First-principles data

formula	space group	case	method	remark	calculated bandgap energy [eV]
Mn3Cr5Fe3Si5	R3m	+3% biaxial strain in the (0001) plane, other dimensions held	r²SCAN	doubtful	0.00
LuScSb	I4/mmm	-	r²SCAN	-	0.00
La3Cr2N6	I4/mmm	ferromagnetic (110) planes stacked antiferromagnetically	GGA-PBEsol	-	0.00
Sn5S2Se2Te	R3m	-	GW (G₀W₀@r²SCAN)	doubtful	0.27